reconstructed a-Si3N4 surface with NH2 and NH groups, further modified with 0.9 HCl per nm², recoil ejection of Cl from the surface, momentum imparted along the outward normal to Cl lying 0.42 Å below the uppermost atom and held to the surface by 1 Cl-Si bond, 1.16 nm² surface cell at 0 K by r2SCAN molecular dynamics (remark: not checked against measurements; the fragment may still share charge with the slab where its flight was stopped; a learned potential made the glass) → threshold recoil energy 5.87 eV, ratio of the threshold recoil energy to the frozen-atom removal energy 1.17